First-principles data

Formula & Symmetry & System & Functional & Remark & Result \\
\hline
NbW2Mo8 & C2/m & +2.4% biaxial strain in the (001) plane & MACE-MPA-0 (machine-learned potential) & - & volume 16.3 A^3/atom \\
monoclinic C$_8$H$_4$P$_2$ & P2$_1$/c & - & r²SCAN+D3(BJ) & doubtful: it relaxed to a cell whose proportions differ from the given one's by over 8% & volume 14.1 A^3/atom \\
tetragonal Rb$_5$AgO$_2$Se & P4/mmm & - & GGA-PBEsol & - & E$_f$ -0.98 eV/atom \\
tetragonal Fe$_7$Co$_5$PtNi & P4mm & under 5 GPa pressure & OFR2 & - & density of electronic states g(E) within roughly 0.4 eV on either side of the Fermi level 0.809 states/eV per atom; spin polarization near the Fermi level -64.80 %; maximum spin magnetic moment on a single atom 2.929 Bohr magnetons \\